diamond cubic elemental silicon (Fd-3m), complex formed by O in an interstitial position and N in an interstitial position (O_{i}–N_{i}), charge 0, spin 1/2, about Cs symmetry, nucleus: Si with 1 N at 1.72 Å and 2 Si at 2.29 Å, with the most spin / PBEsol on HSE06 geometries (remark: this charge is never the stable one; the isotropic part lacks core polarization) / ²⁹Si isotropic hyperfine coupling constant -130 MHz / anisotropic ²⁹Si hyperfine constant b (A∥ = a + 2b) -36.7 MHz